Crystal; Symmetry; System; Functional; Remark; Result
InAl3P4; P-43m; interstitial Ar, an ordered alloy, in the growth that favours it most, with chemical potentials relative to the elements of 0 eV for Ar; r²SCAN with HSE06 band edges; "a lower state may be missing; not checked against measurements"; "defect formation energy at the valence band maximum (q = +2) 3.61 eV; defect formation energy at the valence band maximum (q = +1) 4.60 eV; defect formation energy at the valence band maximum (q = 0) 5.12 eV; defect formation energy at mid-gap 5.12 eV"
wurtzite beryllia; P6_3mc, #186; Re_Be, under the most favourable growth conditions for the dopant, Δμ_Re = 0 eV and Δμ_Be = -3.48 eV relative to the elemental phases; r²SCAN with HSE06 band edges; "an unsure finite-size correction; not checked against measurements"; defect formation energy at the valence band maximum (q = -5) 48.20 eV
YAG (Y3Al5O12); Ia-3d; Ba on Al's site, on the 24d site with 4 O neighbours at a mean 1.77 Å, in the growth that favours it most, with chemical potentials relative to the elements of -5.18 eV for Ba and -6.85 eV for Al; r²SCAN with HSE06 band edges + a polaron self-interaction correction; "a lower state may be missing; not converged with the cell's size; not checked against measurements"; defect formation energy at the valence band maximum (q = 0) 5.77 eV
cubic scandia; -; Ti_i, growth conditions chosen to minimise the dopant's formation energy, Ti chemical potential 0 eV referenced to the element; r²SCAN with HSE06 band edges; "a lower state may be missing; an unsure finite-size correction; not checked against measurements"; "defect formation energy at the valence band maximum (q = +4) -10.74 eV; defect formation energy at the valence band maximum (q = +3) -8.20 eV; defect formation energy at mid-gap 0.34 eV"
luzonite Ga3AlAs4; P-43m; interstitial Si, an ordered alloy, in the growth that favours it most, with chemical potentials relative to the elements of 0 eV for Si; r²SCAN with HSE06 band edges; "a lower state may be missing; not checked against measurements"; "defect formation energy at the valence band maximum (q = +2) 2.49 eV; defect formation energy at the valence band maximum (q = +1) 3.48 eV; defect formation energy at the valence band maximum (q = 0) 4.20 eV; defect formation energy at the valence band maximum (q = -1) 5.77 eV; defect formation energy at the valence band maximum (q = -2) 7.34 eV; defect formation energy at mid-gap 4.17 eV"
As2Se3; C2/m; Nb on As's site, on the 4i site with 6 Se neighbours at a mean 2.68 Å, in the growth that favours it most, with chemical potentials relative to the elements of -2.63 eV for Nb and -0.01 eV for As; r²SCAN+rVV10 with HSE06 band edges; not checked against measurements; "defect formation energy at the valence band maximum (q = -4) 4.89 eV; defect formation energy at mid-gap 0.74 eV"
corundum-type gallium(III) oxide; -; Re_Ga, under the most favourable growth conditions for the dopant, Δμ_Re = 0 eV and Δμ_Ga = -1.48 eV relative to the elemental phases; r²SCAN with HSE06 band edges; "an unsure finite-size correction; not checked against measurements"; defect formation energy at the valence band maximum (q = +4) -7.41 eV
ordered Mg0.5Zn0.5O; Pmc2_1, #26; Er_Mg, ordered alloy, Δμ_Er = 0 eV and Δμ_Mg = 0 eV relative to the elemental phases; r²SCAN with HSE06 band edges; "the guest's 4f shell is frozen; not checked against measurements"; "defect formation energy at the valence band maximum (q = +1) -4.23 eV; defect formation energy at mid-gap -2.29 eV"
ordered AlSb0.5As0.5; P-4m2, #115; Ni_Al, ordered alloy, at the chemical-potential limit that minimizes the defect formation energy, μ_Ni = -0.86 eV and μ_Al = -0.48 eV referenced to the elements; r²SCAN+rVV10 with HSE06 band edges; "the defect may not keep this charge in a larger cell; not checked against measurements"; defect formation energy at the valence band maximum (q = +2) 2.70 eV
indium(III) nitride; -; Mn_In, for atomic reservoirs at Δμ(Mn) = -1.12 eV and Δμ(In) = 0 eV, zero being the pure element; r²SCAN with HSE06 band edges; "an unsure finite-size correction; a lower state may be missing; not checked against measurements"; defect formation energy at the valence band maximum (q = +4) 0.16 eV
ordered Sc0.125Al0.875N; Cm, #8; Er_Al, chemically ordered alloy, host site 2a with 4-fold N coordination, d_avg = 1.91 Å, μ_Er = 0 eV and μ_Al = 0 eV vs. the elements; r²SCAN with HSE06 band edges; "not converged with the cell's size; the guest's 4f shell is frozen; not checked against measurements"; "defect formation energy at the valence band maximum (q = 0) 0.75 eV; defect formation energy at the valence band maximum (q = -1) 6.20 eV; defect formation energy at the valence band maximum (q = -2) 12.03 eV"
MgZn3Se4; P-43m; C on Zn's site, an ordered alloy, in the growth that favours it most, with chemical potentials relative to the elements of 0 eV for C and -1.67 eV for Zn; r²SCAN with HSE06 band edges; "an unsure finite-size correction; not checked against measurements"; defect formation energy at the valence band maximum (q = -4) 15.32 eV
ordered Ga0.75Al0.25P; P-43m, #215; Ta_i, ordered alloy, at the chemical-potential limit that minimizes the defect formation energy, μ_Ta = -1 eV referenced to the element; r²SCAN with HSE06 band edges; "a lower state may be missing; the defect may not keep this charge in a larger cell; an unsure finite-size correction; not checked against measurements"; defect formation energy at the valence band maximum (q = +5) 3.18 eV
bixbyite dysprosium oxide; -; Pt substitutional on Dy, on the 24d site with 6 O neighbours at a mean 2.28 Å, in the growth that favours it most, with chemical potentials relative to the elements of 0 eV for Pt and -7.46 eV for Dy; r²SCAN with HSE06 band edges; "the guest's 4f shell is frozen; not checked against measurements"; "defect formation energy at the valence band maximum (q = -3) 12.56 eV; defect formation energy at mid-gap 2.27 eV"
ordered Ga0.125Al0.875N; Cm, #8; Pb_Al, ordered alloy, lattice site 2a, coordination shell N ×4 at avg. 1.90 Å, best-case growth for forming this defect, Δμ(Pb) = 0 eV, Δμ(Al) = -2.23 eV w.r.t. the pure elements; r²SCAN with HSE06 band edges; not checked against measurements; "defect formation energy at the valence band maximum (q = +1) 1.57 eV; defect formation energy at the valence band maximum (q = 0) 4.89 eV; defect formation energy at the valence band maximum (q = -1) 8.53 eV; defect formation energy at the valence band maximum (q = -2) 14.36 eV; defect formation energy at mid-gap 4.18 eV"
rhombohedral BTO; -; Sn_Ba, under the most favourable growth conditions for the dopant, Δμ_Sn = 0 eV and Δμ_Ba = -4.09 eV relative to the elemental phases; r²SCAN with HSE06 band edges; not checked against measurements; "defect formation energy at the valence band maximum (q = +2) -2.58 eV; defect formation energy at the valence band maximum (q = +1) -0.81 eV; defect formation energy at the valence band maximum (q = 0) 0.88 eV; defect formation energy at mid-gap 0.88 eV"